r2SCAN+rVV10 predicts that CsAg2IrCl8 (P-1) has a states at Fermi level with spin-orbit coupling of 0.51 per eV per atom.